crystal & symmetry & system & method & computed energy band gap [eV] \\
\hline
SnGe$_7$Se$_4$Te$_4$ & Pm, no. 6 & - & N12 & 0.51 \\
Ni$_5$GaP (nickel gallium phosphide) & P4/mmm, no. 123 & - & r2SCAN+SOC & 0.00 \\
intermetallic Pt$_6$In & R-3, no. 148 & - & TASK & 0.00 \\
Zn3Hg2S4Te & Imm2 & +0.8% biaxial strain in the (001) plane & optB88-vdW & 0.00 \\